First-principles data

## (2×2)-O/Ir(111), 0.25 ML in fcc hollow sites, band of the bend of CH bonded to two C and Pt (mixed with the C-C stretch of CH bonded to two C and Pt; the highest in wavenumber of 6 such; one mode per cell) at the reacting site after the step Pt(MeCp)Me3 → C9H15Pt* + H* (Pt(MeCp)Me3 dissociates at a C-H bond of the ring's methyl), in-plane cell area of 1.0 nm²
rev-vdW-DF2 results
remark: such values missed their lab check in r2SCAN+rVV10; the product may have lower forms
harmonic frequency: 1343 cm-1

## hydrogenated amorphous SiCN with 21 atomic percent hydrogen (simulated as Si46N32C26H28), reaction Si-H + H2 → Si-H + H2 of one molecule with one Si-H bond, Si–H 1.49 Å, one bond taken as typical, target Si bearing 1 H, 1 N and 2 C, outgoing H linked to 1 Si
PBE0-D3(BJ) on r2SCAN+rVV10 geometries results
remark: barely checked against measurements; the glass is a bond-switching model; other bonds change too; this glass's gap and easiest reactions may be those of defects; probably about 0.2 eV too low, to judge by coupled cluster on molecules
TS energy (relative to the isolated molecule and bare glass): 2.51 eV
activation energy relative to the molecule's lowest-energy state next to the bond: 2.45 eV

## bare tetragonal SrTiO3(001), SrO-ended, ordered monolayer of the sulfonic acid C8H18O3S (R-SO3H → RSO3* + H*, R = octyl, H* on a surface anion), molecules packed at 2.2 per nm², 2 to a cell
rev-vdW-DF2 results
remark: this kind of calculation missed its lab check; such tilts were far too large
mean polar angle of the tail axes w.r.t. the surface normal: 78 degrees

## gas-phase ligand exchange MgCp2 + AlCl3 → MgCpCl + AlCpCl2
collision-limit rate theory on ωB97M-V//ωB97X-D3(BJ) results
remark: not checked against measurements; no saddle was found, and the real rate may be far lower; the pair may be trapped as a complex
upper bound on log10(reaction probability per collision) at 100 °C (high-pressure limit): -0.1
upper bound on log10(reaction probability per collision) at 200 °C (high-pressure limit): -0.1
upper bound on log10(reaction probability per collision) at 300 °C (high-pressure limit): -0.1
upper bound on log10(reaction probability per collision) at 400 °C (high-pressure limit): -0.1

## (2×1) Si0.5Ge0.5(100) with one hydrogen atom chemisorbed on each atom of the surface dimers, etch step (*Ge)(*Si)(*SiH)GeF + HF(g) → (*Ge)(*Si)GeF2 + *SiH2 (HF breaking the Ge-Si dimer bond), initial d(Ge–F) = 1.77 Å, d(Ge–Si) = 2.40 and 2.46 Å, d(Ge–Ge) = 2.44 Å at the reacting Ge, cleaved bond 2.46 Å, cell area 1.22 nm²
rev-vdW-DF2//r2SCAN+rVV10 results
remark: not checked against measurements; one random arrangement of the alloy
binding energy of the reactant to the surface (negative if bound): -0.52 eV
energy of the product state with respect to the non-interacting reactants: -0.69 eV

## wurtzite aluminum nitride, Be_Al–Be_Al center, charge -1, spin 1/2, about Cs symmetry, nucleus: N with 1 Be at 1.73 Å and 3 Al at 1.88 to 1.90 Å, 3.29 Å from the atom with the most spin, mean of 2 alike
DD-PBE0 on HSE06 geometries results
isotropic ¹⁴N hfcc: 2.08 MHz
¹⁴N anisotropic hyperfine constant b (A∥ = a + 2b): 1.11 MHz
¹⁴N nuclear quadrupole coupling constant: -0.36 MHz
atomic spin population (Voronoi partitioning): 0.018 electrons

## amorphous In-Ga-Zn oxide (In:Ga:Zn = 1:2:1), O atom (bonded to 2 In and 2 Ga; 3.93 Å from the defect) at interstitial H (charge -1; as a hydroxyl; nearest metals Zn at 2.3 Å, Ga at 2.6 Å, In at 2.7 Å, In at 2.7 Å and In at 2.8 Å)
HSE06 on r2SCAN geometries results
remark: such values missed their lab check; a learned potential made the glass; metals trap two of the electrons, and in HSE06 such forms are almost never as stable as charge +1; includes a lasting rearrangement of the glass
¹⁷O quadrupole coupling C_Q (eQV_zz/h): 3.91 MHz

## bixbyite scandium oxide, In_i migration, path: the lowest for long-range travel, charge +1
PBEsol results
remark: not checked against measurements
migration barrier: 1.45 eV

## gas-phase dissociative ionization e⁻ + Si(OMe)3(dmp) → Si(OMe)2(dmp)⁺ + OCH3 + 2 e⁻, dmp: 3-dimethylaminopropyl
B2GP-PLYP-D3(BJ)//ωB97X-D3(BJ) results
remark: not checked against measurements
thermochemical threshold Eth(0 K): 8.63 eV

## amorphous 5:1:3 indium-gallium-zinc oxide, In atom (bonded to 5 O; to 6 O without the defect; 1.39 Å from the defect) at an O vacancy (charge +2; the missing O was bonded to 2 In and 1 Ga; nearest metals In at 1.4 Å, In at 2.5 Å, Zn at 2.9 Å, Ga at 3.0 Å and Zn at 3.3 Å)
HSE06 on r2SCAN geometries results
remark: such values missed their lab check, which had only other elements; a learned potential made the glass; includes a lasting rearrangement of the glass
C_Q(¹¹⁵In): 251 MHz

## gas-phase ion-pair formation e⁻ + SbCl3(OMe2) → SbCl2(OMe2)⁺ + Cl⁻ + e⁻
CCSD(T)//ωB97X-D3(BJ) results
remark: not checked against measurements
thermochemical threshold Eth(0 K): 6.52 eV

## BN (F-43m), Be on B's site next to a vacancy of N, charge 0, atom: Be with 3 N at 1.63 Å, part of the defect
HSE06 ΔSCF on r2SCAN geometries results
remark: such values missed their lab check, which had only other elements
Be 1s core-level binding energy shift relative to substitutional Be on the B site in charge state -1: 1.42 eV

## MgZnO2 in space group Pmc2₁ doped to 2.6×10²¹ cm⁻³ with F on the O sublattice (6.25% of sites), ordered alloy, periodic array of neutral dopants, site beside 2 Mg and 2 Zn, at the undoped r2SCAN lattice, site symmetry m, no spin-orbit coupling
r2SCAN results
remark: the same calculation in HSE06 missed its lab check; another form is close in energy, and other methods may prefer it
EF − EV: 4.071 eV
blue shift of the absorption edge: 1.440 eV
optical effective mass of electrons m*_opt: 0.608 mₑ
bare plasma frequency ωp: 2.45 eV

## polar Pca2_1 Hf0.5Zr0.5O2(001) slab between the Ta faces of two TaN(111) electrodes shorted together, 8 cation planes thick, ordered alloy, rock-salt TaN strained to fit the film, abrupt single-domain model, polarization counted from cubic fluorite, with 1/2 O added and 1/2 H added for each outermost cation at its top interface, polarized toward the top interface, planes counted from the interface that the polarization points away from
r2SCAN+rVV10 results
remark: not checked against measurements; an electrode reconstructed
avg. cation Bader charge, cation plane no. 7: 2.66 e
avg. cation Bader charge, cation plane no. 8: 2.48 e

## polar orthorhombic (Pca21) Hf0.5Zr0.5O2 with Si on 6.25% of the cation sites and Ce on 6.25% of the cation sites, stress-free, one quasi-random Hf14Zr14Si2Ce2O64 cell, single domain, axis 1 the long one and 3 along the polarization as counted from fluorite
PBEsol results
remark: not checked against measurements
piezoelectric stress coefficient e33: -2.01 C/m2
piezoelectric stress coefficient e31: -1.58 C/m2
piezoelectric stress coefficient e32: -2.04 C/m2
piezoelectric stress coefficient e15: -0.21 C/m2
piezoelectric stress coefficient e24: 0.82 C/m2

## gas-phase ion-pair formation e⁻ + Y(NEtMe)2(OH) → Y(NEtMe)(OH)⁻ + NEtMe⁺ (rearranged) + e⁻
PBE0-D3(BJ)//ωB97X-D3(BJ) results
remark: not checked against measurements
thermochemical threshold Eth(0 K): 7.98 eV

## bare Al(111) slab, surface Al atom (bonded to 9 Al, and to Al of the adsorbate; 0.1 Å below the adsorbate-free surface's top heavy atom; one of 2 alike) beside the adsorbed product of the step AlCl3 → AlCl2* + Cl*, at a coverage of 0.91/nm²
PBEsol ΔSCF on r2SCAN+rVV10 geometries results
remark: its lab check passed, but had no case like this; the product may have lower forms
Al 2p3/2 core-level binding energy relative to EF (calibrated against one experimental peak): 72.46 eV
XPS chemical shift of Al 2p3/2 from the substrate component: -0.19 eV

## polar orthorhombic (Pca21) Hf0.75Zr0.25O2 with Mg on 6.25% of the cation sites and compensating vacancies on 3.12% of the O sites, cell relaxed to zero stress, single Hf23Zr7Mg2O62 SQS, lowest-energy polarization inversion path found with no imposed uniformity, 32 f.u.
PBEsol results
remark: not checked against measurements
transition-state energy for polarization switching, relative to the initial polar state: 30.2 meV per formula unit

## non-crystalline In-Ga oxide of metal composition In:Ga = 1:2, In atom (bonded to 6 O; to 5 O without the defect; 3.27 Å from the defect) at an O vacancy holding one H (charge -1; as H on metal; the missing O was bonded to 1 In and 2 Ga; nearest metals Ga at 1.5 Å, In at 1.6 Å, Ga at 2.3 Å, Ga at 3.3 Å and In at 3.4 Å)
r2SCAN results
remark: not checked against measurements; a learned potential made the glass; metals trap two of the electrons, and in HSE06 such forms are almost never as stable as charge +1; without the cell's charged background, about 0.2 eV higher per unit of positive charge; with the core hole its sign may differ
In 1s binding energy shift without final-state effects, relative to the In average in the defect-free film: 0.72 eV
initial-state ΔBE(In 1s) vs. the same atom without the defect: 0.32 eV

## rearranged form of bare monoclinic ZrO2(001), recoil ejection of O from the surface, kick along the outward normal to the O atom, which has 2 O-Zr bonds to the surface and is outermost, 1.07 nm² cell at 0 K
r2SCAN results
remark: on a coarse k-mesh that may miss the band edges
calculated initial band gap of the slab (before the kick): 4.03 eV

## non-crystalline Ga-Zn oxide of metal composition Ga:Zn = 5:1, O atom (bonded to 2 Ga and 1 Zn; 2.68 Å from the defect) at an O vacancy holding one H (charge +1; as H on metal; the missing O was bonded to 2 Ga and 1 Zn; nearest metals Ga at 1.7 Å, Zn at 2.0 Å, Ga at 2.5 Å, Ga at 2.8 Å and Ga at 3.2 Å)
r2SCAN results
remark: not checked against measurements; a learned potential made the glass; without the cell's charged background, about 0.2 eV higher per unit of positive charge; with the core hole its sign may differ
O 1s binding energy shift without final-state effects, relative to the O average in the defect-free film: -0.07 eV
initial-state ΔBE(O 1s) vs. the same atom without the defect: -0.02 eV

## δ-ZnCl2 (100) slab, ligand transfer Cl* + Hacac → acac* + HCl, which hands acac to a top Zn atom (originally bonded to 4 Cl), surface area of 1.82 nm² per cell
RPBE//r2SCAN+rVV10 results
remark: not checked against measurements; the product has a lower form
overall reaction energy, separated reactants to separated products: 1.48 eV
desorption energy of the volatile product: -0.28 eV

## bare (001) surface of monoclinic HfO2, C atom (in C4H10Al; bonded to 3 H and C; one of 2 alike) of reacted AlEt3 (split into C4H10Al (on Hf and O) and C2H5 (on Hf)), at a coverage of 0.95/nm²
HSE06 ΔSCF on r2SCAN+rVV10 geometries results
remark: its lab check passed, but had no case like this; the surface is metastable, as it has a lower form; other products may be lower
C 1s binding energy (referenced to the vacuum level of the adsorbate-free surface, calibrated to one measured line): 289.74 eV

## amorphous 1:3:6 indium-gallium-zinc oxide, O atom (neighbours Zn at 1.92 Å (which has 4 O), Ga at 1.94 Å (5 O), Zn at 1.96 Å (4 O), Zn at 2.09 Å (4 O)), pristine, quenched model 7, 1 eV broadening, energies calibrated against the measured ZnO peak
r2SCAN with half a core hole results
remark: such values missed their lab check; a learned potential made the glass
O K-edge onset energy (σ = 0.25 Mb): 532.07 eV
O K-edge XAS intensity-weighted average energy (IWAE, 528–548 eV): 539.44 eV
position of the 1st of 4 absorption peaks at the O K edge: 535.0 eV
O K-edge absorption peak energy (2nd of 4 peaks): 537.6 eV
O K-edge XAS peak energy E_peak (3rd of 4): 540.4 eV
location of the 4th of 4 maxima in the O K-edge absorption cross-section: 544.4 eV

## 2×1-reconstructed 3C-SiC(001) surface, otherwise fully H-terminated, reaction SiH3* → SiH3(g) (desorption of a radical) at a surface Si atom, H bonded to a neighbouring Si, A = 1.52 nm² per cell
RPBE//r2SCAN+rVV10 results
remark: not checked against measurements
E_desorption: 2.47 eV

## cubic aluminum antimonide, point defect Er_Al
r2SCAN+rVV10 with HSE06 band edges results
only stable charge state q: 0.00 e

## β-gallium oxide (C2/m), Hf_Ga–V_O center, CN(Ga site) = 6 O at 2.00 Å on average, CN(O site) = 3 Ga at 1.87 Å on average, total moment 1 μ_B in the +2 charge state and 0 μ_B in the +1 charge state, using the metastable structure of the +2 charge state
HISS results
remark: one charge is never the lowest (negative U); the pair isn't bound at some charges
ΔQ (+2/+1): 4.03 amu^½ Å
maximum atomic displacement between charge states +2 and +1: 0.29 angstrom

## reaction of SiI3CH3 with HI to form SiI4 and CH4 in the gas phase
PBE0-D3(BJ)//ωB97X-D3(BJ) results
molar reaction enthalpy ΔrH at T = 298 K: -60.5 kJ mol⁻¹

## alpha-gallium nitride, Ca_Ga–Zn_Ga center, charge -1, spin 1/2, about Cs symmetry, nucleus: Ga with 4 N at 1.94 to 1.95 Å, 3.35 Å from the atom with the most spin
r2SCAN on HSE06 geometries results
remark: the isotropic part lacks core polarization; in a test radical the isotropic part was over 25% off the all-electron value
Fermi contact term for ⁶⁹Ga: -10.1 MHz
anisotropic part (A∥ − a_iso)/2 of the ⁶⁹Ga hyperfine interaction: 0.50 MHz

## amorphous In-Ga-Zn oxide (In:Ga:Zn = 2:1:2), 12 O atoms (those within 4 Å of the defect) at an O vacancy (charge +2; the missing O was bonded to 1 In, 1 Ga and 2 Zn; nearest metals Ga at 2.1 Å, Zn at 2.4 Å, In at 2.6 Å, Zn at 2.8 Å and In at 3.1 Å)
r2SCAN results
remark: not checked against measurements; a learned potential made the glass; includes a lasting rearrangement of the glass; without the cell's charged background, about 0.2 eV higher per unit of positive charge
initial-state contribution to the mean oxygen 1s binding-energy shift from the same atoms in the absence of the defect: 0.15 eV

## the reaction Rh(acac)(cod)* → Rh(cod)* + acac* on Rh(211) precovered with 5.6 CH3 per nm², 1.78 nm² cell, acac: acetylacetonate, cod: 1,5-cyclooctadiene
r2SCAN+rVV10//rev-vdW-DF2 results
remark: the same calculation in rev-vdW-DF2 missed its lab check on clean surfaces' barriers; the barrier may be too high, as the path starts above the reactants' lowest state; DFT didn't follow the whole path; the slab's lower magnetic state isn't used
ETS − EIS, with the adsorbed reactant as initial state: 0.47 eV
ETS relative to the gas-phase reactant: -1.16 eV

## zirconium (P6_3/mmc), C interstitial at the 1/3⟨11-20⟩{1-100} edge dislocation, b = 1/3⟨11-20⟩, line direction [0001], slip plane (1-100), one defect per 10.2 Å of dislocation line
RPBE on PBEsol geometries results
remark: the same calculation in r2SCAN missed its lab check in other metals
Eb to the dislocation, positive if attractive: 0.17 eV